Simulation summary

HSE06 predicts that a pair made of substitutional boron on the silicon site and substitutional chlorine on the carbon site in 4H-silicon carbide (4H polytype, charge -1, spin 1/2, on the hexagonal site of C and the quasi-cubic site of Si, about C1 symmetry, nucleus: Si with 4 C at 1.88 to 1.90 Å, 2.67 Å from the atom with the most spin) (remark: the isotropic part lacks core polarization) has an isotropic hyperfine constant a(²⁹Si) of -10.1 MHz and a ²⁹Si anisotropic hyperfine parameter b (with A∥ = a + 2b) of -1.63 MHz.

r2SCAN predicts that substitutional arsenic on the magnesium site in ordered Mg0.125Zn0.875Se (space group F-43m) (alloy with an ordered atomic arrangement) has a distance between As and its nearest neighbor Zn in the -1 charge state of 2.49 Å and a distance of the As atom from the lattice site, charge -1 of 0.86 Å.

r2SCAN gives an O atom (bonded to 3 In and 1 Zn; 2.55 Å from the defect) at an O vacancy (charge 0; the missing O was bonded to 3 In and 1 Zn; nearest metals Zn at 1.7 Å, In at 2.0 Å, In at 2.2 Å, In at 2.8 Å and Zn at 3.0 Å) in a-InGaZnO (In:Ga:Zn = 5:1:3) (remark: such values missed their lab check; a learned potential made the glass; it may ionize in a larger cell) a ¹⁷O quadrupole coupling constant (C_Q) of 3.59 MHz and an asymmetry parameter η of the electric field gradient tensor of 0.55.

HSE06 ΔSCF on r²SCAN+rVV10 geometries gives an N atom (bonded to N, and to N of the surface) of intact adsorbed N2O on bare AlN(10-10) (coverage 1.08 per nm²) (remark: its lab check passed, but had no case like this) a N 1s core-level binding energy (CLBE, from the surface's pre-adsorption vacuum level, aligned to one measured peak) of 405.01 eV and a binding energy offset of the nitrogen 1s photoemission peak from the substrate's own peak of 3.89 eV.

r²SCAN on HSE06 geometries gives a pair made of substitutional boron on the gallium site and substitutional beryllium on the gallium site in alpha-gallium nitride (charge 0, spin 1/2, about Cs symmetry, nucleus: Ga with 4 N at 1.95 Å, 4.5 Å from the atom with the most spin, mean of 2 alike) a nuclear quadrupole coupling constant (NQCC) of gallium-69 of 1.91 MHz and a Voronoi spin population of the atom of 0.000 electrons.

r²SCAN with HSE06 band edges gives Ce on Ga's site in alpha-Ga2O3 (space group R-3c) (remark: a further charge may be stable; not checked against measurements) a highest stable defect charge state of 1 e and a lower end of the stable charge-state range of 0.00 e.

r²SCAN+rVV10 gives a single Au adatom on Cu(110) under 3% of biaxial tension (remark: not checked against measurements) a lowest-barrier direction's hop activation energy of 0.376 eV, a hopping diffusion barrier along the second easiest direction of 1.183 eV and an energy barrier for the exchange mechanism with a surface atom of 0.409 eV.

one-shot HSE06 on r²SCAN+rVV10 orbitals and geometries predicts that a free-standing (0001) film of hexagonal La2O3, space group P-3m1, 8 cation layers thick (indexing cell: 3.9 × 3.9 × 6.1 Å, adsorbates: none) (remark: this method missed its lab check; the k-mesh can miss a band edge) has an ionisation energy from the bulk band edge (mean of both faces) of 6.40 eV.